GdReB4 in Pbam / r²SCAN / average Bader charge of Gd 1.63 e / average Bader charge of Re 0.37 e / average Bader charge of B -0.50 e
CaYPd in I4mm / r²SCAN / average Bader charge of Ca 1.22 e / average Bader charge of Y 0.91 e / average Bader charge of Pd -2.13 e
C18H15F4IrNO in P-1 / r2SCAN+rVV10 / average Bader charge of N -1.25 e / average Bader charge of H 0.04 e / average Bader charge of Ir 0.60 e / average Bader charge of C 0.22 e / average Bader charge of O -1.21 e / average Bader charge of F -0.68 e
NbB (niobium monoboride) in Pnma / r²SCAN / average Bader charge of Nb 1.11 e / average Bader charge of B -1.11 e
Eu2InNbO6 in P21/c / r²SCAN / average Bader charge of Eu 1.68 e / average Bader charge of In 1.97 e / average Bader charge of Nb 2.74 e / average Bader charge of O -1.34 e
CoAuSb6 in C2/m / r2SCAN+rVV10 / average Bader charge of Co -0.19 e / average Bader charge of Au -0.65 e / average Bader charge of Sb 0.14 e
C18H17NO3S in P-1 / r2SCAN+rVV10 / average Bader charge of C 0.19 e / average Bader charge of H 0.08 e / average Bader charge of O -1.18 e / average Bader charge of N -1.31 e / average Bader charge of S 0.07 e
Rh4Ir5 in Immm / r²SCAN / average Bader charge of Rh 0.06 e / average Bader charge of Ir -0.05 e
MoCoNi4 in C2/m / r²SCAN / average Bader charge of Mo 0.70 e / average Bader charge of Co 0.12 e / average Bader charge of Ni -0.21 e
AmOF in R-3m / r²SCAN / average Bader charge of Am 2.15 e / average Bader charge of O -1.33 e / average Bader charge of F -0.82 e
Ti2Ni9Ge in P4/mmm / r²SCAN / average Bader charge of Ti 1.46 e / average Bader charge of Ni -0.34 e / average Bader charge of Ge 0.19 e
NiPt4Zn5 in P4/mmm / r²SCAN / average Bader charge of Ni -0.23 e / average Bader charge of Pt -0.67 e / average Bader charge of Zn 0.58 e
InBF4 (indium(I) tetrafluoroborate) in Pmn2_1 / r²SCAN / average Bader charge of In 0.98 e / average Bader charge of B 2.52 e / average Bader charge of F -0.87 e
TaRhPt2 in Amm2 / r²SCAN / average Bader charge of Ta 1.77 e / average Bader charge of Rh -0.37 e / average Bader charge of Pt -0.70 e
Sc3Mg3Pt2 in P-62m / r²SCAN / average Bader charge of Sc 1.46 e / average Bader charge of Mg 0.70 e / average Bader charge of Pt -3.24 e
IrMoO6 in P2_1/c / r²SCAN / average Bader charge of Ir 2.48 e / average Bader charge of Mo 2.88 e / average Bader charge of O -0.89 e
C26H26Cl4P2W in P-1 / r2SCAN+rVV10 / average Bader charge of W 1.86 e / average Bader charge of C -0.18 e / average Bader charge of P 1.76 e / average Bader charge of H 0.06 e / average Bader charge of Cl -0.58 e
La2Pd4BiAs3 in P-4m2 / r²SCAN / average Bader charge of La 1.63 e / average Bader charge of Pd -0.50 e / average Bader charge of Bi 0.23 e / average Bader charge of As -0.50 e
BaPbF6 (barium hexafluoroplumbate) in R-3m / r²SCAN / average Bader charge of Ba 1.79 e / average Bader charge of Pb 2.49 e / average Bader charge of F -0.71 e
Ba3(AsO4)2 (barium arsenate) in R-3m / r²SCAN / average Bader charge of Ba 1.65 e / average Bader charge of As 2.78 e / average Bader charge of O -1.31 e
Tl4US4 in C2/m / r2SCAN+rVV10 / average Bader charge of Tl 0.54 e / average Bader charge of U 2.10 e / average Bader charge of S -1.06 e
Ca3Au4Al4 in Immm / r²SCAN / average Bader charge of Ca 1.40 e / average Bader charge of Au -2.51 e / average Bader charge of Al 1.46 e
Ta3GeC2 in P6_3/mmc / r²SCAN / average Bader charge of Ta 1.62 e / average Bader charge of Ge -0.89 e / average Bader charge of C -1.99 e
C8H16FeN4Na2O4S2 in P2_1/c / r2SCAN+rVV10 / average Bader charge of S 1.30 e